{"compound": "K2LiGaF6", "space_group": "Fm-3m", "system": "at 7.5 GPa", "method": "HSE", "calculated band gap [eV]": 9.48}
{"compound": "Pb3STeSe", "space_group": "C2/m", "system": "biaxial ε∥ = -2.4%, (100) plane", "method": "HSE", "mean electron effective mass [electron masses]": 0.15}
{"compound": "In3GaAs3Sb", "space_group": "P4/mmm", "method": "HSE", "calculated band gap [eV]": 0.00}
{"compound": "wurtzite MgTe", "space_group": "P63mc", "system": "-4.5% uniaxial strain along [11-20], other dimensions held", "method": "PET-OMat-S+D3(BJ) (machine-learned potential)", "energy relative to the unstrained cell [meV/atom]": 11.74, "uniaxial stress, positive in tension [GPa]": -2.572}